DFT results

According to DFT (LDA), a K-for-Na substitution in trigonal Hf₂NaN₃ in P-3m1 (1/4 substitution) (remark: doubtful: it includes the strain energy of another functional's geometry) has a substitution energy of 0.60 eV. According to DFT-PBEsol, a (001) slab of gamma-TaNO (film 12.8 angstroms in thickness) has an electron affinity χ of 4.47 eV. At the DFT (r2SCAN) level, orthorhombic PbO₂ in Pnma shows a lattice constant a of 8.101 Å, a unit-cell parameter b of 3.521 Å, a c-axis length of 5.643 Å, a density ρ of 9.871 g/cm^3, a mean nearest-neighbor separation of 2.216 Å and an average distance between Pb and its 7 nearest neighbours of 2.256 Å. In experiments on PbO2 (plattnerite (tetragonal), P42/mnm), the density is 9.4 g/cm³. According to SevenNet-0 (machine-learned potential), monoclinic Lu₂SiGeO₇ in Cm has a B0 of 142 GPa. At the PET-OMat-S (machine-learned potential) level, a (10-10) slab of hexagonal NiGe in P6/mmm (film 5.7 angstroms in thickness) shows a surface energy per unit area of 1.34 J m-2. At the hybrid DFT (HSE06) level, tetragonal AlZr₄As in P4/mcc shows a DOS near EF (about ±0.4 eV) of 0.474 states/eV per atom. At the MACE-MPA-0 (machine-learned potential) level, a neutral Sb monovacancy (site 1 of 5) in monoclinic ordered In₀.₂Ga₀.₈P₀.₅Sb₀.₅ in Cm (supercell size: 40 atoms, reference: pure elements) shows a formation enthalpy of 1.69 eV. At the MS2 level, a neutral Te monovacancy in monoclinic Pb₃Se₂Te in P2/m (supercell size: 24 atoms, reference: pure elements) (remark: doubtful: it includes the strain energy of another functional's geometry) shows a formation enthalpy of 2.14 eV. At the DFT (r2SCAN) level, a (11-20) slab of rhombohedral Sc₂MgO in R3m (film 4.8 angstroms in thickness) shows a work function φ of 3.25 eV. According to DFT (r2SCAN), a neutral W vacancy in TiNbWN3 in P-6 (36-atom cell) (remark: doubtful: the average over energy may be far from the value at the Fermi level itself, and can even change the other way) has a DOS near EF (about ±0.4 eV) of 0.169 states/eV per atom. At the DFT (r2SCAN) level, a Co-for-Fe substitution in monoclinic FeNaO₂ in Pc (1/8 substitution) shows a net magnetic moment of the simulation cell (spin only) of 1 μ_B and a maximum atom-resolved spin moment of 3.671 μ_B. According to hybrid DFT (HSE06), SrAsF in Cmcm has a computed bandgap energy of 0.00 eV. According to DFT (r2SCAN), monoclinic AlAgSeSO₈ in Cm has a formation energy from the elements of -1.47 eV/atom. At the DFT-PBEsol level, monoclinic Sn₂Pb₂ZnTe₅ in Cm shows a density ρ of 7.035 g/cm^3, a mean nearest-neighbor separation of 2.932 Å and an average distance between Zn and its 6 nearest neighbours of 3.152 Å. At the MACE-MPA-0+D3(BJ) (machine-learned potential) level, Sn2GeSiO8 in Imm2 shows an isotropic shear modulus μ (Hill approximation) of 91.51 GPa, a Hill-averaged Young's modulus of 238.9 GPa, a Poisson's ratio (Voigt–Reuss–Hill average) of 0.306, a longitudinal wave velocity of the polycrystalline aggregate of 7.309 km s⁻¹, a S-wave velocity of the polycrystalline material of 3.867 km s⁻¹ and an elastic-constant Debye temperature TD of 586.9 K. At the hybrid DFT (HSE06) level, a (010) slab of monoclinic SnGa₃Pd in P2₁/m (film 7.8 angstroms in thickness) shows a DOS near EF (about ±0.2 eV) of 0.209 states/eV per atom. According to DFT-PBEsol, cubic InSr₃O in Pm-3m has a DOS near EF (about ±0.4 eV) of 0.681 states/eV per atom, an isotropic shear modulus μ (Hill approximation) of 20.66 GPa, a Hill-averaged Young's modulus of 53.37 GPa, a C11 of 55.80 GPa, a C12 of 36.06 GPa and a C44 of 33.73 GPa. According to DFT-PBEsol, a Ti-for-Mo substitution in A15 Mo₃Ge (1/24 substitution) has a substitution energy of -1.16 eV. According to r2SCAN+D3(BJ), a nanosheet of monoclinic Sn₂ZrSSe₅ in Cm (2L) has an ionization energy of 6.22 eV. At the DFT (r2SCAN) level, an In-for-Ag substitution (site 3 of 3) in rhombohedral AlCu₃Ag₃ in R3m (1/12 substitution) shows a DOS near EF (about ±0.4 eV) of 0.276 states/eV per atom. At the hybrid DFT (HSE06) level, Sn substituting for Al (next to 6 Ni) in Pt2Ni2Cu2Al9 in P-3m1 (1 in 27) shows a DOS near EF (about ±0.4 eV) of 0.172 states/eV per atom. At the B1WC level, the neutral N self-interstitial in orthorhombic InSc₂N₃ in Pmmm (cell size N_atoms = 24) (remark: doubtful) shows a computed widest DOS gap near the Fermi level EF of 0.835 eV. At the DFT (r2SCAN) level, a (10-10)-oriented film of BiAu (approximately 12 Å thick, with Pb on the outermost Bi sites) shows a work function φ of 3.88 eV. At the DFT-PBEsol level, orthorhombic BaSe₃ in Cmcm shows an isotropic shear modulus μ (Hill approximation) of 8.51 GPa, a Hill-averaged Young's modulus of 22.46 GPa and a Poisson's ratio (Voigt–Reuss–Hill average) of 0.320. At the DFT (LDA) level, Sr2CaMgCl8 in Immm shows a mean atomic volume of 27.3 Å³ per atom. According to DFT-PBEsol, a neutral Rh-on-Sn antisite (7-fold site) in Rh3Sn7 in Im-3m (40-atom cell, Rh-rich) (remark: doubtful) has a formation enthalpy of -0.38 eV. At the DFT (r2SCAN) level, hexagonal Zn₆Ba₅ in P-6m2 shows a lattice constant a of 5.941 Å, a c-axis length of 11.17 Å, a density ρ of 5.247 g/cm^3, a mean nearest-neighbor separation of 3.097 Å and an average distance between Zn and its 3 nearest neighbours of 2.737 Å. At the hybrid DFT (HSE06) level, the (100) surface of Zr4NiGa in I422 (10.0 Å film) shows a DOS near EF (about ±0.2 eV) of 0.849 states/eV per atom. At the DFT-PBEsol level, CaPt3Ga2 in P6/mmm shows a C44 of 64.86 GPa, a Poisson's ratio (Voigt–Reuss–Hill average) of 0.290, a longitudinal wave velocity of the polycrystalline aggregate of 4.555 km s⁻¹, a S-wave velocity of the polycrystalline material of 2.477 km s⁻¹ and an elastic-constant Debye temperature TD of 316.7 K. At the DFT-PBEsol level, a neutral C monovacancy (site 1 of 4) in orthorhombic TiTa₂C₃ in Pmmm (cell size N_atoms = 48) shows a DOS near EF (about ±0.4 eV) of 0.305 states/eV per atom. According to hybrid DFT (HSE06), monoclinic Mn₂Ca₂P₂N in C2/m (remark: doubtful: it includes the strain energy of another functional's geometry) has a formation energy from the elements of -0.37 eV/atom. At the r2SCAN-L level, a neutral In monovacancy (6-fold site) in monoclinic In₂Au₃Pt in C2/m (cell size N_atoms = 36) shows a DOS near EF (about ±0.4 eV) of 0.343 states/eV per atom.